First-principles data

In experiments on Ge (diamond, Fd-3m), the bulk modulus is 77.2 GPa (298 K). Calculations on 4H-Ge (relaxed from P63/mmc) with PET-MAD-S 1.6 (machine-learned potential) yield a bulk modulus of 60 GPa.
As measured, unstrained AlRu (Pm-3m) has a bulk modulus of 208 GPa. Calculations on CsCl-type AlRu (using the TiRu cell parameters) with PBE yield a bulk modulus of 143 GPa.
Experiment gives TiO2 (tetragonal) a bulk modulus of 206 GPa (polycrystal, 293 K, isotropic average from single-crystal data). Calculations on TiO$_2$ (titanium oxide) [Pnma] with PET-OMAD-S (machine-learned potential) yield a bulk modulus of 34 GPa.
With PBE, we obtain for Mg$_3$ZnO$_4$ (magnesium zinc oxide) [P4/mmm] a bulk modulus of 155 GPa.
With r²SCAN+D3(BJ)-ATM, we obtain for NaCl-type MgTe (P3121 before optimization) a bulk modulus of 52 GPa.
With PBEsol, we obtain for HfCoSi (hafnium cobalt silicide) [F$\bar{4}$3m] a bulk modulus of 166 GPa.
Calculations on As1 B1 In1 P1 [R3m] with PET-MAD-S 1.6 (machine-learned potential) yield a bulk modulus of 75 GPa.
With MACE-MPA-0+D3(BJ) (machine-learned potential), we obtain for Ce$_3$HfO$_8$ (cerium hafnium oxide) [C2/m] a bulk modulus of 197 GPa.
With PET-MAD-S 1.6 (machine-learned potential), we obtain for N8 Pb3 Si3 [R$\bar{3}$m] a bulk modulus of 194 GPa.
With PBE, we obtain for Ge3 Pb1 Si2 [Cm] (using the SnSi$_2$Ge$_3$ cell parameters) a bulk modulus of 65 GPa.
With optB88-vdW, we obtain for Ga2 P1 Sb1 [P$\bar{4}$m2] (using the Ga$_2$AsSb cell parameters) a bulk modulus of 41 GPa.
Calculations on In$_3$GaAs$_4$ (indium gallium arsenide) [P$\bar{4}$3m] with PET-OMAD-S (machine-learned potential) yield a bulk modulus of 56 GPa.
With MACE-MPA-0 (machine-learned potential), we obtain for PbTaAsO6 [P312] a bulk modulus of 91 GPa.
Calculations on the Y-Cu-Er compound YCu$_2$Er [Fm$\bar{3}$m] with SevenNet-l3i5 (machine-learned potential) yield a bulk modulus of 71 GPa.
Calculations on wurtzite SiGe with PET-MAD-S 1.6 (machine-learned potential) yield a bulk modulus of 80 GPa.
Calculations on LiLaRu$_2$O$_6$ (lithium lanthanum ruthenium oxide) [Imm2] with MACE-MPA-0 (machine-learned potential) yield a bulk modulus of 152 GPa.
When IrSb3 (Im-3) is measured, the bulk modulus is 105 GPa (skutterudite, powder, 298 K, Birch fit below 10 GPa, B0' fixed at 6, high-pressure XRD). With PET-OMat-S (machine-learned potential), we obtain for skutterudite IrSb$_3$ a bulk modulus of 98 GPa.
Calculations on CuO (copper oxide) [F$\bar{4}$3m] with SevenNet-0 (machine-learned potential) yield a bulk modulus of 128 GPa.
Calculations on PtPd2IrSi4 [Pm] with SevenNet-l3i5 (machine-learned potential) yield a bulk modulus of 164 GPa.
Calculations on ZrCr$_3$N$_4$ (zirconium chromium nitride) [Cmmm] with PET-OMat-S (machine-learned potential) (remark: not the ground state) yield a bulk modulus of 209 GPa.
Calculations on In$_3$GaAl$_2$N$_6$ (indium gallium aluminum nitride) [P3m1] with PET-OMat-S (machine-learned potential) yield a bulk modulus of 144 GPa.
Calculations on TiPtS4 [P2/m] with PBE+D3(BJ) yield a bulk modulus of 45 GPa.
Calculations on Zr4S5Se3 [P3m1] with PET-OMat-S+D3(BJ) (machine-learned potential) yield a bulk modulus of 40 GPa.
With PET-OMat-S (machine-learned potential), we obtain for WPt$_2$Si$_3$ (tungsten platinum silicide) [Pmc2$_1$] a bulk modulus of 190 GPa.